At the HSE level, the orthorhombic Co3IrRu(010) surface (Imm2, orthorhombic) (7.1 Å slab) (remark: doubtful: it includes the strain energy of another functional's geometry) shows an E_surf of 1.97 J/m2. According to SevenNet-l3i5 (machine-learned potential), tetragonal LuMgNO (P4/mmm, tetragonal) has an elastic modulus C44 of 109.6 GPa, a Hill-averaged Poisson ratio of 0.225, a polycrystalline longitudinal elastic wave velocity v_l of 6.225 km/s, a v_t (polycrystal) of 3.708 km/s and a θ_D^el of 533.9 K. At the GGA-PBEsol level, orthorhombic Ru6ZrSc5 (Immm, orthorhombic) shows a bulk modulus B_0 of 164 GPa. At the GGA-PBEsol level, neutral manganese on the iron site (MnFe) (site 2 of 3) in orthorhombic Fe3MnB4 (Pmm2, orthorhombic) (cell size N_atoms = 32) shows a DOS near E_F (about ±0.4 eV) of 0.676 states/eV per atom, a degree of spin polarisation around E_F of -32.40 %, a total spin moment per cell of 21.15 μB and a largest single-site spin moment (m_max) of 1.572 μB. At the PET-MAD-S 1.6 (machine-learned potential) level, spinel tritin tetranitride (Fd-3m, cubic) shows a V/N of 13.2 Å3/atom. According to optB88-vdW, the (010) surface of LiSnBr3 (P21/m) (6.5 Å film) has an electron affinity χ of 3.99 eV. At the GGA-PBEsol level, Pb7S5Se2 (P-1) (remark: doubtful: it relaxed to a cell whose proportions differ from the given one's by over 8%) shows a formation energy from the elements of -0.55 eV/atom. At the AM05 level, tetragonal Ru6Mn2Nb3Ta (I4mm, tetragonal) (remark: doubtful: it includes the strain energy of another functional's geometry) shows an energy of mixing ΔE_mix (reference states: Ta2MnRu3 and Nb2MnRu3, both in space group P4/mmm) of -0.019 meV/atom. At the r2SCAN+SOC level, the (11-20) surface of Li2BaCaP2 (P-3m1) (6.6 Å film) (remark: doubtful: it includes the strain energy of another functional's geometry) shows an E_surf of 0.81 J/m2. At the r²SCAN level, Ta substituting for Ru in Sr3CoRuO6 (R-3c) (1 in 4) (remark: doubtful: the run may have ended in a false, metastable or unconverged electronic or spin state) shows a calculated occupied-unoccupied gap of 0.047 eV. According to WC, the hexagonal Fe2Mg(10-10) surface (P63/mmc, hexagonal) (4.1 Å slab) (remark: doubtful: it includes the strain energy of another functional's geometry) has an E_surf of 1.74 J/m2. According to HISS, the orthorhombic Cu5Pd4(001) surface (Immm, orthorhombic) (10.6 Å slab) has a work function of 4.85 eV. At the vdW-DF-C09 level, the orthorhombic Hg2Cd2MgTe5(100) surface (Imm2, orthorhombic) (9.2 Å slab) (remark: doubtful: it includes the strain energy of another functional's geometry) shows an E_surf of 0.37 J/m2. At the MS-PBEl level, a neutral C vacancy (site 4 of 6) in Ta3NbV2C6 (P3m1) (48-atom cell, from the pure elements) (remark: doubtful: it includes the strain energy of another functional's geometry) shows an energy of formation of 0.05 eV. According to HSE, monoclinic MoTaAs4 (P2/m, monoclinic) has a V/N of 17.2 Å3/atom. At the GGA-PBEsol level, LaNiO6I (P312) shows a lowest q = 0 optical phonon frequency ν_opt (minus sign if imaginary) of 120.0 cm⁻¹.